First-principles data

Compound & Space group & Case & Theory & Remark & Result & measured \\
\hline
Pd-Au-Sn compound Pd$_2$AuSn$_4$ & C2/m & (110) slab, slab thickness = 7.5 Å & PET-OMat-S (machine-learned potential) & - & γ$_{surf}$ 0.6 J/m^2 & - \\
RbAg2FeV2O8 & P-3 & neutral Fe interstitial, 42-atom cell, from the pure elements & DFT-r2SCAN & not the ground state; doubtful & formation energy E$_f$ 1.5 eV & - \\
Ca-Ni-Al-Ga compound Ca$_2$Ni$_4$Al$_3$Ga & C222 & - & DFT-PBEsol & - & mass per unit volume 4.759 g/cm3; mean nearest-neighbor separation 2.518 angstrom; lattice parameter along the a axis 5.650 angstrom; length of lattice vector b 10.20 angstrom; lattice constant c 5.641 angstrom; average distance from Ga to its 4 nearest neighbors 2.429 angstrom & - \\
BiK$_2$Rb & P-6m2, No. 187 & (11-20) surface, 15.4 Å film & WC & doubtful: it includes the strain energy of another functional's geometry & γ$_{surf}$ 0.3 J/m^2 & - \\
tetragonal YC2 & I4/mmm & - & DFT-HSE06 & - & calculated VBM–CBM gap 0.0 eV & band gap 0 eV (CaC2 type (C11a), body-centred tetragonal, a metal, no gap) \\
niobium tin sulfide (NbSn$_2$S$_6$) & R-3 & neutral point defect $\mathrm{Sn_{i}}$, supercell size: 36 atoms & DFT-r2SCAN & - & average DOS within approximately ±0.4 eV of the Fermi level 0.268 states/eV per atom & - \\
Ba-Pt-Bi compound BaPtBi & P6$_3$/mmc & (11-20) slab, slab thickness = 4.7 Å & DFT-PBEsol & - & γ$_{surf}$ 0.5 J/m^2 & - \\
WNb$_2$Se$_2$Te$_4$ & P3m1 & - & r2SCAN+rVV10 & - & average DOS within approximately ±0.4 eV of the Fermi level 0.585 states/eV per atom & - \\
Y-Pd-Ag compound Y$_2$PdAg & P4/mmm & (110) slab, slab thickness = 9.9 Å & r2SCAN+rVV10 & doubtful & average DOS within approximately ±0.2 eV of the Fermi level 0.634 states/eV per atom & - \\
6H-FeBaO$_3$ & - & - & DFT-r2SCAN & - & average DOS within approximately ±0.4 eV of the Fermi level 0.233 states/eV per atom; degree of spin polarisation around E$_F$ -90.78 %; max. atomic spin moment m$_s$ 3.766 μB & - \\
Bi2Sb4SeTe8 & Cm & - & HSE06+D3 & - & calculated lowest direct bandgap 0.630 eV & - \\
Ba2GaNbO6 & P4/mmm & neutral Ba vacancy, 30-atom cell & DFT-r2SCAN & - & average outward relaxation of the first-neighbor shell around the defect 0.037 angstrom; greatest distance moved by any host atom 0.143 angstrom & - \\
ZnV$_4$C$_2$S(11-20) slab & P-6m2 & slab thickness = 7.5 Å & N12 & - & average DOS within approximately ±0.2 eV of the Fermi level 0.874 states/eV per atom & - \\
ordered In$_{0.75}$Al$_{0.25}$Sb & P-1 & neutral point defect $\mathrm{V_{Sb}}$ (next to 2 Al and 4 In), supercell size: 32 atoms & DFT-HSE06 & - & average DOS within approximately ±0.4 eV of the Fermi level 0.428 states/eV per atom & - \\
Ta-Pd-Zn compound TaPdZn$_2$ & P4/mmm & (110) slab, slab thickness = 6.1 Å & DFT-HSE06 & doubtful: the k-mesh, or the interpolation on it, may be too coarse & E$_{vac}$ − E$_F$ 4.4 eV & - \\
gold tin antimonide (Au$_2$SnSb) & R3m & (11-20) slab, slab thickness = 6.2 Å & DFT-r2SCAN & - & calculated VBM–CBM gap 0.0 eV & - \\